F-doped amorphous In-Ga-O (one F_O, In:Ga = 1:1), at an O site originally bonded to Ga at 1.82 Å, In at 2.03 Å, Ga at 2.11 Å by DD-PBE0 (remark: a learned potential made the glass; not checked against measurements; one site in one model) → reaction energy for filling the oxygen vacancy with ½F₂ (charge state 0 → +1, Fermi level at the CBM, negative if favorable) -3.31 eV, reaction energy for filling the oxygen vacancy with ½F₂ (charge state +2 → +1, Fermi level at the CBM, negative if favorable) -5.81 eV
Cl-doped amorphous In-Ga-O (one Cl_O, In:Ga = 1:2), at an O site originally bonded to Ga at 1.82 Å, In at 2.10 Å, In at 2.21 Å by r²SCAN (remark: a learned potential made the glass; not checked against measurements; one site in one model) → reaction energy for filling the oxygen vacancy with ½Cl₂ (charge state 0 → +1, Fermi level at the CBM, negative if favorable) -2.53 eV, reaction energy for filling the oxygen vacancy with ½Cl₂ (charge state +2 → +1, Fermi level at the CBM, negative if favorable) -2.73 eV
substitutional Cl at the O site in amorphous InGaZnO₄, at an O site originally bonded to Ga at 1.89 Å, Ga at 1.89 Å, In at 2.20 Å by DD-PBE0 (remark: a learned potential made the glass; not checked against measurements; one site in one model) → reaction energy for filling the oxygen vacancy with ½Cl₂ (charge state 0 → +1, Fermi level at the CBM, negative if favorable) -1.23 eV, reaction energy for filling the oxygen vacancy with ½Cl₂ (charge state +2 → +1, Fermi level at the CBM, negative if favorable) -1.23 eV
substitutional F at the O site in amorphous In₂O₃, at an O site originally bonded to In at 2.06 Å, In at 2.13 Å, In at 2.21 Å, In at 2.44 Å by DD-PBE0 (remark: a learned potential made the glass; not checked against measurements; one site in one model) → reaction energy for filling the oxygen vacancy with ½F₂ (charge state 0 → +1, Fermi level at the CBM, negative if favorable) -4.10 eV
N_O in amorphous In-Ga-Zn-O (In:Ga:Zn = 1:2:1), at an O site originally bonded to Ga at 1.95 Å, Ga at 1.98 Å, Zn at 2.03 Å, In at 2.16 Å by HSE06 (remark: a learned potential made the glass; not checked against measurements, and a related check on crystals missed; one site in one model) → reaction energy for filling the oxygen vacancy with ½N₂ (charge state 0 → -1, Fermi level at the CBM, negative if favorable) -0.18 eV, reaction energy for filling the oxygen vacancy with ½N₂ (charge state +2 → -1, Fermi level at the CBM, negative if favorable) -0.60 eV
F-doped amorphous In-Zn-O (one F_O, In:Zn = 1:5), at an O site originally bonded to Zn at 1.96 Å, Zn at 1.98 Å, Zn at 2.00 Å, In at 2.23 Å by HISS (remark: a learned potential made the glass; not checked against measurements; one site in one model) → reaction energy for filling the oxygen vacancy with ½F₂ (charge state 0 → +1, Fermi level at the CBM, negative if favorable) -4.65 eV, reaction energy for filling the oxygen vacancy with ½F₂ (charge state +2 → +1, Fermi level at the CBM, negative if favorable) -5.37 eV
N_O in amorphous In-Ga-Zn-O (In:Ga:Zn = 2:1:3), at an O site originally bonded to In at 2.05 Å, Zn at 2.16 Å, In at 2.28 Å, In at 2.29 Å by HSE06 (remark: a learned potential made the glass; not checked against measurements, and a related check on crystals missed; one site in one model) → reaction energy for filling the oxygen vacancy with ½N₂ (charge state 0 → -1, Fermi level at the CBM, negative if favorable) 1.20 eV, reaction energy for filling the oxygen vacancy with ½N₂ (charge state +2 → -1, Fermi level at the CBM, negative if favorable) 1.82 eV
F_O in amorphous In-Ga-Zn-O (In:Ga:Zn = 10:1:1), at an O site originally bonded to In at 2.09 Å, In at 2.15 Å, In at 2.18 Å by HISS (remark: a learned potential made the glass; not checked against measurements; one site in one model) → reaction energy for filling the oxygen vacancy with ½F₂ (charge state 0 → +1, Fermi level at the CBM, negative if favorable) -4.99 eV, reaction energy for filling the oxygen vacancy with ½F₂ (charge state +2 → +1, Fermi level at the CBM, negative if favorable) -5.13 eV
F_O in amorphous In-Ga-Zn-O (In:Ga:Zn = 1:3:6), at an O site originally bonded to Ga at 1.82 Å, Zn at 1.87 Å, Zn at 1.94 Å by HSE06 (relaxed in HSE06) (remark: a learned potential made the glass; not checked against measurements; one site in one model) → reaction energy for filling the oxygen vacancy with ½F₂ (charge state 0 → +1, Fermi level at the CBM, negative if favorable) -3.50 eV, reaction energy for filling the oxygen vacancy with ½F₂ (charge state +2 → +1, Fermi level at the CBM, negative if favorable) -4.77 eV
F on O's site in amorphous In-Ga-Zn oxide (In:Ga:Zn = 2:1:1), at an O site originally bonded to Ga at 1.83 Å, Ga at 1.84 Å, Zn at 2.03 Å by DD-PBE0 (remark: a learned potential made the glass; not checked against measurements; one site in one model) → reaction energy for filling the oxygen vacancy with ½F₂ (charge state 0 → +1, Fermi level at the CBM, negative if favorable) -4.29 eV, reaction energy for filling the oxygen vacancy with ½F₂ (charge state +2 → +1, Fermi level at the CBM, negative if favorable) -4.23 eV
substitutional N at the O site in amorphous Ga₂O₃, at an O site originally bonded to Ga at 1.79 Å, Ga at 1.86 Å, Ga at 1.98 Å by HSE06 (remark: a learned potential made the glass; not checked against measurements, and a related check on crystals missed; one site in one model) → reaction energy for filling the oxygen vacancy with ½N₂ (charge state 0 → -1, Fermi level at the CBM, negative if favorable) -0.16 eV, reaction energy for filling the oxygen vacancy with ½N₂ (charge state +2 → -1, Fermi level at the CBM, negative if favorable) -2.85 eV
F on O's site in amorphous In-Ga-Zn oxide (In:Ga:Zn = 3:2:1), at an O site originally bonded to Ga at 1.87 Å, Zn at 2.04 Å, Zn at 2.09 Å, In at 2.10 Å by HISS (remark: a learned potential made the glass; not checked against measurements; one site in one model) → reaction energy for filling the oxygen vacancy with ½F₂ (charge state 0 → +1, Fermi level at the CBM, negative if favorable) -4.59 eV, reaction energy for filling the oxygen vacancy with ½F₂ (charge state +2 → +1, Fermi level at the CBM, negative if favorable) -5.13 eV
N_O in amorphous In-Ga-Zn-O (In:Ga:Zn = 1:1:4), at an O site originally bonded to Ga at 1.84 Å, Zn at 1.99 Å, In at 2.18 Å, Zn at 2.25 Å by r²SCAN (remark: a learned potential made the glass; not checked against measurements, and a related check on crystals missed; one site in one model) → reaction energy for filling the oxygen vacancy with ½N₂ (charge state 0 → -1, Fermi level at the CBM, negative if favorable) -0.03 eV, reaction energy for filling the oxygen vacancy with ½N₂ (charge state +2 → -1, Fermi level at the CBM, negative if favorable) -0.03 eV
F on O's site in amorphous In-Ga oxide (In:Ga = 1:5), at an O site originally bonded to Ga at 1.85 Å, Ga at 1.90 Å, Ga at 1.91 Å by r²SCAN (remark: a learned potential made the glass; not checked against measurements; one site in one model) → reaction energy for filling the oxygen vacancy with ½F₂ (charge state 0 → +1, Fermi level at the CBM, negative if favorable) -4.12 eV, reaction energy for filling the oxygen vacancy with ½F₂ (charge state +2 → +1, Fermi level at the CBM, negative if favorable) -4.18 eV
N_O in amorphous In-Ga-Zn-O (In:Ga:Zn = 1:1:2), at an O site originally bonded to In at 2.04 Å, Zn at 2.07 Å, Zn at 2.10 Å, In at 2.17 Å by HISS (remark: a learned potential made the glass; not checked against measurements, and a related check on crystals missed; one site in one model) → reaction energy for filling the oxygen vacancy with ½N₂ (charge state 0 → -1, Fermi level at the CBM, negative if favorable) 0.09 eV, reaction energy for filling the oxygen vacancy with ½N₂ (charge state +2 → -1, Fermi level at the CBM, negative if favorable) -1.97 eV
N-doped amorphous In-Ga-O (one N_O, In:Ga = 3:1), at an O site originally bonded to In at 2.06 Å, In at 2.07 Å, In at 2.10 Å by HSE06 (remark: a learned potential made the glass; not checked against measurements, and a related check on crystals missed; one site in one model) → reaction energy for filling the oxygen vacancy with ½N₂ (charge state 0 → -1, Fermi level at the CBM, negative if favorable) 1.72 eV, reaction energy for filling the oxygen vacancy with ½N₂ (charge state +2 → -1, Fermi level at the CBM, negative if favorable) 2.37 eV
F on O's site in amorphous In-Ga-Zn oxide (In:Ga:Zn = 1:3:2), at an O site originally bonded to Ga at 1.84 Å, Zn at 1.88 Å, In at 2.22 Å by HSE06 (remark: a learned potential made the glass; not checked against measurements; one site in one model) → reaction energy for filling the oxygen vacancy with ½F₂ (charge state 0 → +1, Fermi level at the CBM, negative if favorable) -4.12 eV, reaction energy for filling the oxygen vacancy with ½F₂ (charge state +2 → +1, Fermi level at the CBM, negative if favorable) -4.96 eV
N on O's site in amorphous In-Ga-Zn oxide (In:Ga:Zn = 1:4:1), at an O site originally bonded to Ga at 1.81 Å, Ga at 1.87 Å, Zn at 1.94 Å by DD-PBE0 (remark: a learned potential made the glass; not checked against measurements, and a related check on crystals missed; one site in one model) → reaction energy for filling the oxygen vacancy with ½N₂ (charge state 0 → -1, Fermi level at the CBM, negative if favorable) -0.57 eV, reaction energy for filling the oxygen vacancy with ½N₂ (charge state +2 → -1, Fermi level at the CBM, negative if favorable) -2.02 eV
F-doped amorphous In-Zn-O (one F_O, In:Zn = 1:3), at an O site originally bonded to Zn at 1.99 Å, Zn at 2.02 Å, In at 2.13 Å, In at 2.30 Å by HSE06 (relaxed in HSE06) (remark: a learned potential made the glass; not checked against measurements; one site in one model) → reaction energy for filling the oxygen vacancy with ½F₂ (charge state 0 → +1, Fermi level at the CBM, negative if favorable) -3.97 eV, reaction energy for filling the oxygen vacancy with ½F₂ (charge state +2 → +1, Fermi level at the CBM, negative if favorable) -3.73 eV
F-doped amorphous Ga-Zn-O (one F_O, Ga:Zn = 5:1), at an O site originally bonded to Ga at 1.83 Å, Ga at 1.84 Å, Ga at 1.92 Å by HSE06 (relaxed in HSE06) (remark: a learned potential made the glass; not checked against measurements; one site in one model) → reaction energy for filling the oxygen vacancy with ½F₂ (charge state 0 → +1, Fermi level at the CBM, negative if favorable) -2.41 eV, reaction energy for filling the oxygen vacancy with ½F₂ (charge state +2 → +1, Fermi level at the CBM, negative if favorable) -4.98 eV
N-doped amorphous In-Zn-O (one N_O, In:Zn = 5:1), at an O site originally bonded to In at 2.04 Å, In at 2.07 Å, In at 2.11 Å by HSE06 (remark: a learned potential made the glass; not checked against measurements, and a related check on crystals missed; one site in one model) → reaction energy for filling the oxygen vacancy with ½N₂ (charge state 0 → -1, Fermi level at the CBM, negative if favorable) 1.91 eV, reaction energy for filling the oxygen vacancy with ½N₂ (charge state +2 → -1, Fermi level at the CBM, negative if favorable) 2.09 eV
Cl on O's site in amorphous Ga-Zn oxide (Ga:Zn = 2:1), at an O site originally bonded to Ga at 1.84 Å, Ga at 1.88 Å, Zn at 1.96 Å by HSE06 (relaxed in HSE06) (remark: a learned potential made the glass; not checked against measurements; one site in one model) → reaction energy for filling the oxygen vacancy with ½Cl₂ (charge state 0 → +1, Fermi level at the CBM, negative if favorable) -1.41 eV, reaction energy for filling the oxygen vacancy with ½Cl₂ (charge state +2 → +1, Fermi level at the CBM, negative if favorable) -2.66 eV
F-doped amorphous In-Ga-O (one F_O, In:Ga = 2:1), at an O site originally bonded to Ga at 1.81 Å, In at 2.14 Å, In at 2.28 Å by HSE06 (relaxed in HSE06) (remark: a learned potential made the glass; not checked against measurements; one site in one model) → reaction energy for filling the oxygen vacancy with ½F₂ (charge state 0 → +1, Fermi level at the CBM, negative if favorable) -4.75 eV, reaction energy for filling the oxygen vacancy with ½F₂ (charge state +2 → +1, Fermi level at the CBM, negative if favorable) -3.97 eV
N on O's site in amorphous In-Ga-Zn oxide (In:Ga:Zn = 2:3:1), at an O site originally bonded to Ga at 1.88 Å, Ga at 2.02 Å, Zn at 2.12 Å, In at 2.22 Å by DD-PBE0 (remark: a learned potential made the glass; not checked against measurements, and a related check on crystals missed; one site in one model) → reaction energy for filling the oxygen vacancy with ½N₂ (charge state 0 → -1, Fermi level at the CBM, negative if favorable) -1.02 eV, reaction energy for filling the oxygen vacancy with ½N₂ (charge state +2 → -1, Fermi level at the CBM, negative if favorable) -1.37 eV
N_O in amorphous In-Ga-Zn-O (In:Ga:Zn = 3:1:1), at an O site originally bonded to In at 2.03 Å, In at 2.06 Å, In at 2.09 Å by HSE06 (relaxed in HSE06) (remark: a learned potential made the glass; not checked against measurements, and a related check on crystals missed; one site in one model) → reaction energy for filling the oxygen vacancy with ½N₂ (charge state 0 → -1, Fermi level at the CBM, negative if favorable) 1.51 eV, reaction energy for filling the oxygen vacancy with ½N₂ (charge state +2 → -1, Fermi level at the CBM, negative if favorable) 1.67 eV
Cl_O in amorphous In-Ga-Zn-O (In:Ga:Zn = 4:2:3), mean over sites by HSE06 (remark: a learned potential made the glass; not checked against measurements) → reaction energy for filling the oxygen vacancy with ½Cl₂ (charge state 0 → +1, Fermi level at the CBM, negative if favorable) -1.53 eV, reaction energy for filling the oxygen vacancy with ½Cl₂ (charge state +2 → +1, Fermi level at the CBM, negative if favorable) -1.28 eV
N-doped amorphous In-Zn-O (one N_O, In:Zn = 1:1), at an O site originally bonded to Zn at 1.97 Å, In at 2.17 Å, In at 2.17 Å, In at 2.22 Å by DD-PBE0 (remark: a learned potential made the glass; not checked against measurements, and a related check on crystals missed; one site in one model) → reaction energy for filling the oxygen vacancy with ½N₂ (charge state 0 → -1, Fermi level at the CBM, negative if favorable) 0.60 eV, reaction energy for filling the oxygen vacancy with ½N₂ (charge state +2 → -1, Fermi level at the CBM, negative if favorable) 0.65 eV
N_O in amorphous In-Ga-Zn-O (In:Ga:Zn = 3:1:2), at an O site originally bonded to In at 2.03 Å, In at 2.05 Å, In at 2.08 Å by DD-PBE0 (remark: a learned potential made the glass; not checked against measurements, and a related check on crystals missed; one site in one model) → reaction energy for filling the oxygen vacancy with ½N₂ (charge state 0 → -1, Fermi level at the CBM, negative if favorable) 0.79 eV, reaction energy for filling the oxygen vacancy with ½N₂ (charge state +2 → -1, Fermi level at the CBM, negative if favorable) -0.91 eV
N on O's site in amorphous Ga-Zn oxide (Ga:Zn = 1:1), at an O site originally bonded to Ga at 1.92 Å, Ga at 1.96 Å, Zn at 2.00 Å, Zn at 2.21 Å by HSE06 (remark: a learned potential made the glass; not checked against measurements, and a related check on crystals missed; one site in one model) → reaction energy for filling the oxygen vacancy with ½N₂ (charge state 0 → -1, Fermi level at the CBM, negative if favorable) -1.21 eV, reaction energy for filling the oxygen vacancy with ½N₂ (charge state +2 → -1, Fermi level at the CBM, negative if favorable) -2.08 eV